Computed values

formula & theory & remark & result \\
\hline
Fm-3m NbN(100) on Fm-3m TiN(100) & r²SCAN+rVV10 & - & ideal work of separation 3.04 J/m2; shortest interfacial contact distance 2.13 angstrom; contact potential difference 0.438 eV \\
R-3m SrZrN2(10-14) on P4/nmm LaCuOS(101) & r²SCAN+rVV10 & - & ideal work of separation 0.964 J/m2; shortest interfacial contact distance 2.43 angstrom \\
interface between Ba$_{2}$Y$_{2}$O$_{5}$ and GaN & r²SCAN with hybrid band edges & a learned potential made the glass; this method failed a lab check: barrier for electrons & ΔE$_{c}$ (Ba$_{2}$Y$_{2}$O$_{5}$ relative to GaN) 1.10 eV \\
ZrS$_{2}$/ZrSe$_{2}$ bilayer & r²SCAN+rVV10 with HSE06 band edges & this method failed a lab check: barrier for holes & ΔE$_{v}$ (ZrSe$_{2}$ relative to ZrS$_{2}$) 0.990 eV \\
cubic BaSnO$_{3}$(110) with a spinel Mg$_{2}$GeO$_{4}$(110) overlayer & r²SCAN+rVV10 with HSE06 band edges & - & ΔE$_{v}$ (Mg$_{2}$GeO$_{4}$ relative to BaSnO$_{3}$) -0.139 eV; ΔE$_{c}$ (Mg$_{2}$GeO$_{4}$ relative to BaSnO$_{3}$) 2.53 eV \\
TiSi2-type RuAl$_{2}$(111) grown on tetragonal Sr$_{4}$P$_{2}$O(001), fit 3 & r²SCAN+rVV10 & - & ideal work of separation 1.45 J/m2; shortest interfacial contact distance 2.41 angstrom; interface dipole 1.93 eV \\
monoclinic Ir$_{4}$Si$_{5}$(001) grown on hexagonal HfB$_{2}$(10-11) & r²SCAN+rVV10 & - & ideal work of separation 3.46 J/m2; shortest interfacial contact distance 1.97 angstrom; contact potential difference 0.694 eV \\
cubic PtSn$_{2}$(111)/cubic GaAs(110) interface, fit 3 & r²SCAN+rVV10 with HSE06 band edges & this method failed a lab check: a barrier's change between two metals on one substrate & n-SBH 0.911 eV; p-SBH 0.395 eV \\